DFT results

| formula | symmetry | case | functional | result |
|---|---|---|---|---|
| Co2Fe | C2/c | -1.2% uniaxial strain along [010] | DFT (PBEsol) | longest distance from Co to its first shell of neighbours 2.497 Å; mean transverse strain 0.466 % |
| CoMn | Pmma | - | DFT (r2SCAN) | longest distance from Co to its first shell of neighbours 2.463 Å |
| Co₂TaTiSi₂ | Amm2 | -3.6% biaxial strain in the (010) plane | DFT (r2SCAN) | longest distance from Co to its first shell of neighbours 2.868 Å; strain normal to the (010) plane 6.219 % |
| Mo₃Co | Immm | - | DFT (r2SCAN) | longest distance from Co to its first shell of neighbours 3.139 Å |